[LAK on r2SCAN geometries] InGaZnO4 in a low-density amorphous state at 5.53 g/cm³, O atom (bonded to 2 In and 1 Ga; 2.80 Å from the defect) at an O vacancy holding one H (charge -1; as H on metal; the missing O was bonded to 2 In and 1 Ga; nearest metals In at 1.4 Å, In at 2.1 Å, Ga at 2.7 Å, Ga at 3.2 Å and Zn at 3.2 Å) (remark: such values missed their lab check; a learned potential made the glass; it may ionize in a larger cell; metals trap two of the electrons, and in HSE06 such forms are almost never as stable as charge +1): quadrupole coupling C_Q of ¹⁷O = 3.85 MHz